Q: What does DD-PBE0 on HSE06 geometries give for Ni_i in α-gallium nitride (charge +2, spin 1, about C3v symmetry, nucleus: Ga with 4 N at 1.94 to 1.99 Å, 3.79 Å from the atom with the most spin, mean of 3 alike)?
A: The ⁶⁹Ga nuclear quadrupole coupling eQV_zz/h is 10.2 MHz and the integrated spin magnetization in the atom's Voronoi volume is 0.003 electrons.